According to B3LYP-D4/C-PCM, the first TS in the Ge-Sn bond-breaking reaction of OH⁻(aq) with the GeSn model cluster Ge(OH)3-SnH3 (3 further explicit waters, etchant at 1 mol/L, associative path; at this point: Ge-O forms) has a Ge-Sn distance (bond to the leaving group) of 2.611 Å, a magnitude of the imaginary frequency of 99 cm-1, a Ge-O distance (forming bond) of 2.516 Å and an angle between the forming bond and the bond to the leaving group of 81 degrees. At the B3LYP-D4/C-PCM level, the first intermediate in Ge–Sn bond rupture by aqueous OH⁻ attack on a Ge(OH)3–SnH3 cluster representing GeSn (3 further explicit waters, etchant at 1 mol/L, associative path; at this point: adduct) shows a Ge-Sn distance (bond to the leaving group) of 2.635 Å. According to B3LYP-D4/C-PCM, the transition state in the aqueous oxidation of the Ge-Sn bond of GeH3-SnH3 (a cluster model of GeSn) by HO2⁻ (3 further explicit waters, etchant at 1 mol/L, one-step oxidation; at this point: Ge-O forms, Sn-O forms, Ge-Sn breaks, O-O breaks and H transfer) has a Ge-Sn distance (bond to the leaving group) of 2.753 Å, a magnitude of the imaginary frequency of 503 cm-1, a Ge-O distance (forming bond) of 2.206 Å and an angle between the forming bond and the bond to the leaving group of 56 degrees. According to B3LYP-D4/C-PCM, the first transition state in the aqueous oxidation of the Ge-Sn bond of Ge(OH)3-SnH3 (a cluster model of GeSn) by HO2⁻ (3 further explicit waters, etchant at 1 mol/L, multistep oxidation; at this point: Ge-O forms) has a Ge-Sn distance (bond to the leaving group) of 2.620 Å, a magnitude of the imaginary frequency of 64 cm-1, a Ge-O distance (forming bond) of 2.505 Å and an angle between the forming bond and the bond to the leaving group of 81 degrees. According to B3LYP-D4/C-PCM, the second transition state in the aqueous oxidation of the Ge-Sn bond of GeF3-SnH3 (a cluster model of GeSn) by peracetic acid (3 further explicit waters, etchant at 1 mol/L, multistep oxidation; at this point: Sn-O forms, Ge-Sn breaks and H transfer) has a Ge-Sn distance (bond to the leaving group) of 3.665 Å and a magnitude of the imaginary frequency of 58 cm-1. According to B3LYP-D4/C-PCM, the fifth transition state in the aqueous oxidation of the Ge-Sn bond of GeF3-SnH3 (a cluster model of GeSn) by H2O2 (3 further explicit waters, etchant at 1 mol/L, multistep oxidation; at this point: Ge-O forms and O-O breaks) has a Ge-Sn distance (bond to the leaving group) of 4.599 Å, a magnitude of the imaginary frequency of 474 cm-1, a Ge-O distance (forming bond) of 2.289 Å and an angle between the forming bond and the bond to the leaving group of 33 degrees. According to B3LYP-D4/C-PCM, the second transition state of Ge-Sn bond rupture in the wet etching of GeSn by aqueous OH⁻ (cluster model Ge(OH)3-SnH3) (3 further explicit waters, etchant at 1 mol/L, associative path; at this point: Ge-Sn breaks) has a Ge-Sn distance (bond to the leaving group) of 3.291 Å and a magnitude of the imaginary frequency of 100 cm-1. According to B3LYP-D4/C-PCM, the intermediate for Ge-Sn bond breaking in GeSn wet etching by aqueous F⁻ (cluster model GeH2(OH)-SnH3) (3 further explicit waters, etchant at 1 mol/L, direct path with no adduct; at this point: with the bond broken and a new group on the center) has a Ge-Sn distance (bond to the leaving group) of 3.814 Å, a Ge-F distance (new bond) of 1.864 Å and an angle between the new bond and the bond to the leaving group of 174 degrees. According to B3LYP-D4/C-PCM, the third transition state of the Ge-Sn bond rupture mechanism in the wet etching of GeSn by aqueous HF2⁻ (cluster model GeH3-SnH3) (3 further explicit waters, etchant at 1 mol/L, direct path with no adduct; at this point: H transfer) has a Ge-Sn distance (bond to the leaving group) of 4.229 Å and a magnitude of the imaginary frequency of 972 cm-1. At the B3LYP-D4/C-PCM level, the fourth transition state in the aqueous cleavage of the Ge-Sn bond of Ge(OH)3-SnH3 (a cluster model of GeSn) by F⁻ (3 further explicit waters, etchant at 1 mol/L, associative path; at this point: H transfer) shows a Ge-Sn distance (bond to the leaving group) of 4.396 Å and a magnitude of the imaginary frequency of 1242 cm-1. According to B3LYP-D4/C-PCM, the third intermediate in the aqueous cleavage of the Ge-Sn bond of GeF3-SnH3 (a cluster model of GeSn) by OH⁻ (3 further explicit waters, etchant at 1 mol/L, associative path; at this point: with the bond broken and a new group on the center) has a Ge-Sn distance (bond to the leaving group) of 4.991 Å. According to B3LYP-D4/C-PCM, intermediate 2 of the GeF3-SnH3 + OH⁻ reaction in water (Ge–Sn scission, cluster model of GeSn) (3 further explicit waters, etchant at 1 mol/L, associative path; at this point: with the bond broken and a new group on the center) has a Ge-Sn distance (bond to the leaving group) of 4.769 Å.